1. Pd at an Ru site in a-Ru₇₂B₂₈, arithmetic mean over sites: DFT (r2SCAN) (remark: not checked against measurements; a learned potential made the glass; sites were chosen for an easy hop of the host's atom) jump barrier into an adjacent ruthenium vacancy 0.56 eV